* ZnCd6S2Se5 in R3m, biaxially strained by -2.4% in the (0001) plane: r²SCAN m_h* (harmonic average over directions) 0.313 m0, strain energy per atom 9.668 meV per atom, average of the two in-plane principal stresses (tension taken as positive) -2.271 GPa
* Pt2VSe5Te in P3m1: r2SCAN+rVV10 bulk modulus B_0 43 GPa